{"compound": "ZrS₂Br₂", "system": "neutral vacant sulfur site (site 2 of 2) in a sheet, relative to the pure elements, supercell of 30 atoms", "method": "DFT (PBEsol)", "energy of formation [eV]": 0.5}